DFT results

low-density non-crystalline InGaZnO<sub>4</sub> (mass density 5.24 g/cm³), Zn atom (bonded to 3 O; to 4 O without the defect; 2.39 Å from the defect) at an O vacancy holding one H (charge -1; as H on metal; the missing O was bonded to 2 Ga and 1 Zn; nearest metals Ga at 1.8 Å, Ga at 1.9 Å, Zn at 2.4 Å, Zn at 3.1 Å and Zn at 3.3 Å)
functional: LAK on r2SCAN geometries
remark: such values missed their lab check; a learned potential made the glass; metals trap two of the electrons, and in HSE06 such forms are almost never as stable as charge +1
nuclear quadrupole coupling constant C_Q of ⁶⁷Zn: 55.3 MHz

amorphous In-Ga-Zn-O (In:Ga:Zn = 1:1:4), Zn atom (neighbours O at 1.91, 1.99 and 2.06 Å; H at 1.69 Å; nearest metal Zn at 2.89 Å; 1.69 Å from the defect) at an O vacancy holding one H (charge +1; as H on metal; the missing O was bonded to 1 In and 3 Zn; nearest metals Zn at 1.7 Å, Zn at 1.9 Å, In at 2.2 Å, Zn at 2.5 Å and Ga at 3.6 Å)
functional: HSE06 on r2SCAN geometries
remark: such values missed their lab check; a learned potential made the glass
nuclear quadrupole coupling constant C_Q of ⁶⁷Zn: 35.6 MHz
asymmetry parameter η of the electric field gradient tensor: 0.30

amorphous In-Ga-Zn-O (In:Ga:Zn = 5:1:6), Zn atom (bonded to 4 O at 1.94 to 2.14 Å), undefected host, quenched structure no. 3
functional: r2SCAN with semicore states
remark: such values missed their lab check; a learned potential made the glass
nuclear quadrupole coupling constant C_Q of ⁶⁷Zn: -25.5 MHz

amorphous Ga-Zn oxide (Ga:Zn = 1:5), Zn atom (bonded to 4 O at 1.92 to 2.04 Å), defect-free, quenched sample 2
functional: LAK on r2SCAN geometries
remark: such values missed their lab check; a learned potential made the glass
nuclear quadrupole coupling constant C_Q of ⁶⁷Zn: 28.4 MHz

amorphous In-Ga-Zn oxide (In:Ga:Zn = 4:2:3), Zn atom (bonded to 4 O at 1.92 to 2.07 Å), defect-free, quenched sample 5
functional: LAK on r2SCAN geometries
remark: such values missed their lab check; a learned potential made the glass
nuclear quadrupole coupling constant C_Q of ⁶⁷Zn: -24.7 MHz

amorphous In-Ga-Zn-O (In:Ga:Zn = 1:2:1), Zn atom (bonded to 4 O at 1.90 to 2.02 Å), undefected host, quenched structure no. 4
functional: r2SCAN with semicore states
remark: such values missed their lab check; a learned potential made the glass
nuclear quadrupole coupling constant C_Q of ⁶⁷Zn: 20.0 MHz

amorphous In-Ga-Zn oxide (In:Ga:Zn = 5:1:3), Zn atom (bonded to 4 O at 1.91 to 2.31 Å), defect-free, quenched sample 4
functional: LAK on r2SCAN geometries
remark: such values missed their lab check; a learned potential made the glass
nuclear quadrupole coupling constant C_Q of ⁶⁷Zn: 35.8 MHz

amorphous In-Zn oxide (In:Zn = 1:3), Zn atom (bonded to 4 O; 3.85 Å from the defect) at an O vacancy (charge +2; the missing O was bonded to 1 In and 3 Zn; nearest metals Zn at 2.0 Å, Zn at 2.3 Å, In at 2.6 Å, Zn at 2.7 Å and Zn at 3.3 Å)
functional: HSE06 on r2SCAN geometries
remark: such values missed their lab check; a learned potential made the glass; the sign means little, as η is near 1
nuclear quadrupole coupling constant C_Q of ⁶⁷Zn: 15.8 MHz

amorphous indium-zinc oxide (1:5 In:Zn), Zn atom (bonded to 4 O; 2.71 Å from the defect) at interstitial H (charge -1; as a hydroxyl; nearest metals Zn at 2.4 Å, Zn at 2.5 Å, In at 2.6 Å, Zn at 2.7 Å and In at 2.9 Å)
functional: DFT (r2SCAN)
remark: such values missed their lab check; a learned potential made the glass; it may ionize in a larger cell; metals trap two of the electrons, and in HSE06 such forms are almost never as stable as charge +1
nuclear quadrupole coupling constant C_Q of ⁶⁷Zn: 28.1 MHz
asymmetry parameter η of the electric field gradient tensor: 0.18

amorphous In-Ga-Zn-O (In:Ga:Zn = 1:3:6), Zn atom (bonded to 4 O; to 5 O without the defect; 3.12 Å from the defect) at an O vacancy holding one H (charge -1; as H on metal; the missing O was bonded to 1 In, 1 Ga and 1 Zn; nearest metals Ga at 2.1 Å, Zn at 2.3 Å, Zn at 3.1 Å, In at 3.4 Å and Zn at 3.5 Å)
functional: HSE06 on r2SCAN geometries
remark: such values missed their lab check; a learned potential made the glass; it may ionize in a larger cell; metals trap two of the electrons, and in HSE06 such forms are almost never as stable as charge +1
nuclear quadrupole coupling constant C_Q of ⁶⁷Zn: 18.8 MHz

amorphous indium-zinc oxide (1:1 In:Zn), Zn atom (bonded to 4 O at 1.91 to 2.02 Å), undefected host, quenched structure no. 3
functional: LAK on r2SCAN geometries
remark: such values missed their lab check; a learned potential made the glass
nuclear quadrupole coupling constant C_Q of ⁶⁷Zn: 11.4 MHz

amorphous In-Ga-Zn oxide (In:Ga:Zn = 1:1:2), Zn atom (bonded to 4 O; 3.71 Å from the defect) at interstitial H (charge +1; as a hydroxyl; nearest metals Zn at 2.4 Å, Zn at 2.6 Å, Zn at 2.9 Å, In at 2.9 Å and In at 3.4 Å)
functional: HSE06 on r2SCAN geometries
remark: such values missed their lab check; a learned potential made the glass
nuclear quadrupole coupling constant C_Q of ⁶⁷Zn: 26.8 MHz

amorphous In-Ga-Zn-O (In:Ga:Zn = 4:1:1), Zn atom (bonded to 5 O; 2.33 Å from the defect) at interstitial H (charge +1; as a hydroxyl; nearest metals Zn at 2.3 Å, In at 2.6 Å, Ga at 2.7 Å, In at 2.7 Å and In at 2.9 Å)
functional: DFT (r2SCAN)
remark: such values missed their lab check; a learned potential made the glass; includes a lasting rearrangement of the glass
nuclear quadrupole coupling constant C_Q of ⁶⁷Zn: 9.1 MHz
asymmetry parameter η of the electric field gradient tensor: 0.81

amorphous In-Ga-Zn-O (In:Ga:Zn = 3:1:2), Zn atom (bonded to 5 O; to 4 O without the defect; 3.78 Å from the defect) at interstitial H (charge -1; as H on metal; nearest metals Ga at 1.6 Å, Zn at 2.1 Å, In at 3.1 Å, Zn at 3.2 Å and In at 3.3 Å)
functional: LAK on r2SCAN geometries
remark: such values missed their lab check; a learned potential made the glass; usually not the lowest form at this charge; includes a lasting rearrangement of the glass
nuclear quadrupole coupling constant C_Q of ⁶⁷Zn: 24.0 MHz

amorphous gallium-zinc oxide (1:1 Ga:Zn), Zn atom (with a share of the trapped electrons; neighbours O at 1.99, 2.00 and 2.08 Å; nearest metal Ga at 2.39 Å; 1.59 Å from the defect) at an O vacancy (charge 0; the missing O was bonded to 1 Ga and 2 Zn; nearest metals Ga at 1.4 Å, Zn at 1.6 Å, Zn at 2.2 Å, Ga at 3.1 Å and Ga at 3.5 Å)
functional: DFT (r2SCAN)
remark: such values missed their lab check; a learned potential made the glass
nuclear quadrupole coupling constant C_Q of ⁶⁷Zn: 18.3 MHz
asymmetry parameter η of the electric field gradient tensor: 0.65

amorphous gallium-zinc oxide (1:2 Ga:Zn), Zn atom (neighbours O at 1.92, 2.05, 2.10 and 2.12 Å; nearest metal Ga at 2.76 Å; 2.42 Å from the defect) at an O vacancy (charge +2; the missing O was bonded to 2 Ga and 2 Zn; nearest metals Ga at 2.1 Å, Zn at 2.4 Å, Zn at 2.8 Å, Ga at 3.0 Å and Zn at 3.4 Å)
functional: DFT (r2SCAN)
remark: such values missed their lab check; a learned potential made the glass; includes a lasting rearrangement of the glass
nuclear quadrupole coupling constant C_Q of ⁶⁷Zn: 22.9 MHz
asymmetry parameter η of the electric field gradient tensor: 0.63